At the r²SCAN+U level, CaMn4O5 (R-3m) shows a bulk modulus of 151 GPa.
At the r2SCAN level, MgZrRhTl (#216) shows a bulk modulus of 122 GPa.
According to r²SCAN+rVV10, KNaTeS2 (#36) has a bulk modulus of 24 GPa.
At the r2SCAN level, Ba3Si4H2 (#15) shows a bulk modulus of 34 GPa.
According to r2SCAN, CaGeP2S6 (#1) has a bulk modulus of 14 GPa.
According to r2SCAN, Sc3ZnAl7Ge (#2) has a bulk modulus of 92 GPa.
According to r2SCAN, Mo2RuAl4B2 (#59) has a bulk modulus of 208 GPa.
According to r²SCAN+rVV10, Sr2BiI (#166) has a bulk modulus of 24 GPa.
According to PBEsol, Ti4Si2N7 (#164) has a bulk modulus of 116 GPa.
At the r2SCAN level, W12O32N (#38) shows a bulk modulus of 218 GPa.
According to r2SCAN, Ca4Tm9H4O8F15 (#11) has a bulk modulus of 115 GPa.
According to r²SCAN+U, CuNiF6 (P-1) has a bulk modulus of 57 GPa.
At the r2SCAN level, 1T-LiTiS2 (#164) shows a bulk modulus of 60 GPa.
At the r²SCAN+U+rVV10 level, Fe2O(CO2)F4 (#14) shows a bulk modulus of 29 GPa.
At the r2SCAN level, Cu3Al (#139) shows a bulk modulus of 152 GPa.
At the r2SCAN level, CoBe7 (#225) shows a bulk modulus of 140 GPa.